r²SCAN gives SrMg5P4 (space group P-3m1) a mean on-site force constant Φ_ii of Sr of 81 N/m, a mean on-site force constant Φ_ii of Mg of 90 N/m and a mean on-site force constant Φ_ii of P of 119 N/m. r2SCAN + spin-orbit coupling gives positive charge carriers (holes) in AgF6V (space group P42/mcm) (remark: The undoped crystal's own electrons and holes change the coefficient by 10 μV/K or more up to 10¹⁹ per cm³ at 900 K, and the second set's often at heavier doping and lower temperature too. Those values hang on the gap, and on giving electrons and holes the same relaxation time. r2SCAN usually makes a gap too narrow. HSE06 gives these bands a gap of 2.40 eV; The holes are so heavy that they may hop rather than move in bands, which the calculation assumes) a peak thermoelectric power factor per relaxation time at room temperature of 12 ×10¹⁰ W/(m K² s), a peak thermoelectric power factor per relaxation time at 600 K of 11 ×10¹⁰ W/(m K² s) and a peak thermoelectric power factor per relaxation time at 900 K of 9.7 ×10¹⁰ W/(m K² s). r2SCAN+rVV10 gives Ba2S2Se2Si (space group P21/m) a theoretical VBM–CBM gap of 3.15 eV. r2SCAN+rVV10 predicts that SSe2 (space group P1) has a mean on-site force constant Φ_ii of Se of 125 N/m and a mean on-site force constant Φ_ii of S of 130 N/m. r²SCAN gives MgP2Zn2 (space group P-3m1) a per-axis rms displacement of Mg atoms from equilibrium at 298 K of 0.119 Å, a per-axis rms displacement of Zn atoms from equilibrium at 298 K of 0.103 Å and a per-axis rms displacement of P atoms from equilibrium at 298 K of 0.088 Å. r²SCAN predicts that MgMnN2 (space group R-3m) has a per-axis rms displacement of Mg atoms from equilibrium at 298 K of 0.062 Å, a per-axis rms displacement of Mn atoms from equilibrium at 298 K of 0.051 Å and a per-axis rms displacement of N atoms from equilibrium at 298 K of 0.058 Å. r²SCAN gives As3Ga5S3 (space group Pmm2) (calculated at 600 K) a 50% thermal conductivity accumulation frequency of 45 cm⁻¹ and a 90% thermal conductivity accumulation frequency of 102 cm⁻¹. r²SCAN gives N12P6TeZn4 (space group I-43m) (remark: signs depend on the cell's orientation) an e14 of 0.13 C/m². HSE06 + spin-orbit coupling predicts that electron transport in Mg2NbO6Sc (space group R3) has a thermopower at 900 K for a doping level of 1e+18 cm⁻³ of -879 uV/K, a thermopower at 900 K for a doping level of 1e+19 cm⁻³ of -681 uV/K, a thermopower at 900 K for a doping level of 1e+20 cm⁻³ of -483 uV/K and a thermopower at 900 K for a doping level of 1e+21 cm⁻³ of -285 uV/K. HSE06 + spin-orbit coupling predicts that electron transport in zinc oxide (ZnO) (space group R3m) has a thermopower at 600 K for a doping level of 1e+19 cm⁻³ of -215 uV/K and a thermopower at 600 K for a doping level of 1e+20 cm⁻³ of -72 uV/K. r²SCAN predicts that yttrium pyrogermanate (Y2Ge2O7) (space group C2/m) has a position of the strongest infrared absorption band of 719 cm⁻¹, an absolute infrared intensity of the most intense band of 1628 km/mol, a total IR intensity of 8244 km/mol and a largest ω_LO among the polar modes of 1006 cm⁻¹. r2SCAN+rVV10 and r2SCAN gives As4Ba3P2Sr3 (space group P-62m) a Fröhlich α (electrons) of 0.749, an E_b (electron polaron) of 18 meV, an electron polaron effective mass of 0.25 m₀, an α_h of 1.22, a h⁺ polaron binding energy of 29 meV and a polaronic hole mass of 1.0 m₀.